Simulation summary

Within r2SCAN, monoclinic HfCu2Se2S (C2/m) is found to have a pressure coefficient of the band gap dE_g/dP of -29.1 meV/GPa, a theoretical V(dE_g/dV) of 1.53 eV, a theoretical V(∂E_g^dir/∂V) of 0.72 eV and a bulk modulus of 52.5 GPa. triclinic ZrSeSI2 (P-1) was studied in r²SCAN+rVV10, where its conduction-band effective mass at 3° from [10−1] equals 2.0 mₑ, its conduction-band effective mass at 7° from [111] equals 4.9 mₑ and its conduction-band effective mass at 20° from [1−10] equals 13 mₑ. Within r2SCAN, orthorhombic Al5Mg7La (Imm2) is found to have a principal component of the electric field gradient at the lanthanum site of -2.55 ×10²¹ V/m², an EFG asymmetry (La) of 0.25, an abs(C_Q) for La of 12.7 MHz and a highest nuclear quadrupole resonance frequency of lanthanum of 2.70 MHz. NiVSe4 (Cm) was studied in r²SCAN+rVV10, where its product of resistivity and electron mean free path along the least favourable axis equals 54.5 ×10⁻¹⁶ Ω m² and its transport spin polarization equals 12 %.